First-principles data

Y₂ZnGeN₄ (Pm), point defect S_{N} (next to 2 Ge), sublattice concentration 1/16 | r2SCAN (remark: doubtful) | substitution energy: -1.85 eV
CaZnAsH (R3̄m), (112̄0) facet, 10.2 Å thin film | LDA (remark: doubtful: it includes the strain energy of another functional's geometry) | surface energy: 0.80 J/m2